Calculated properties

RhBiBr₆ (space group #5), 2D slab, 2 layers
functional: HISS
computed bandgap energy: 3.12 eV

BeMg₂S₂Se (space group #107)
functional: DFT (r2SCAN)
computed bandgap energy: 2.41 eV

Zn₄RhIrCa₂ (space group #38)
functional: HSEsol+SOC
computed bandgap energy: 0.00 eV

Sn₄Pb₄Se₂Te₃S₃ (space group #12)
functional: CAM-B3LYP
computed bandgap energy: 2.20 eV

K2Ag2GeS4 (space group Fddd), (001) surface, 5.2 Å film
functional: HSE12s
computed bandgap energy: 3.56 eV

SnTi₂NbS₈ (space group #5), 2D slab, 2 layers
functional: HSE06+D3(BJ)
computed bandgap energy: 0.00 eV

VTlK₂Se₄ (space group #121), (100) facet, 7.8 Å film
functional: hybrid DFT (HSE06)
computed bandgap energy: 2.40 eV

ZrMnPt2, (100) film, about 8 Å thick, with Ti for the outermost Mn
functional: hybrid DFT (HSE06)
computed bandgap energy: 0.00 eV

MgSn4Te5 (space group R-3m), (11-20) surface, 4.4 Å film
functional: HSE03
computed bandgap energy: 1.64 eV

Sn₂PbSrO₆ (space group #121)
functional: hybrid DFT (HSE06)
computed bandgap energy: 2.92 eV

In₂Lu₆S₇O₅ (space group #1)
functional: hybrid DFT (HSE06)
computed bandgap energy: 3.34 eV

VNiGe (space group Pnma), (001) surface, 7.0 Å film
functional: hybrid DFT (HSE06)
computed bandgap energy: 0.00 eV

AlNiScN (space group #129), (100) facet, 6.6 Å film
functional: DFT (r2SCAN)
computed bandgap energy: 0.00 eV

AuV₄AsN₂ (space group #187), (11-20) facet, 4.5 Å film
functional: DFT (r2SCAN)
computed bandgap energy: 0.00 eV

Mg2NiO3 (space group P-3m1), (11-20) surface, 7.5 Å film
functional: DFT (r2SCAN)
computed bandgap energy: 0.61 eV

Sr2CaMg3, (110) film, about 9 Å thick (on the ordered crystal's own axes), with Y for the outermost Ca
functional: HISS+SOC
computed bandgap energy: 0.00 eV

Pt₂YBaP₂ (space group #164)
functional: r2SCAN+D3(BJ)-ATM+SOC
computed bandgap energy: 0.00 eV

Cu₂BaP₂ (space group #139)
functional: hybrid DFT (HSE06)
computed bandgap energy: 0.00 eV

Ni₂NbTe₂Se (space group #11), 2D slab, 2 layers
functional: HSE06+D3(BJ)
computed bandgap energy: 0.00 eV

PdRh₅Y₆ (space group #65), (010) facet, 7.2 Å film
functional: hybrid DFT (HSE06)
computed bandgap energy: 0.00 eV

Sr₃SiCl₂ (space group #71)
functional: hybrid DFT (HSE06)
computed bandgap energy: 0.62 eV

In₂Ag₃Au₄, (001) surface slab, about 8 Å thick (on the ordered crystal's own axes), with Sn for the outermost Ag
functional: SG4
computed bandgap energy: 0.00 eV

Li2ZrF6 (space group P-31m), (11-20) surface, 5.0 Å film
functional: HISS
computed bandgap energy: 9.79 eV

Sn₂Pt₇PdZr₈Ge₂Si₄ (space group #8)
functional: hybrid DFT (HSE06)
computed bandgap energy: 1.40 eV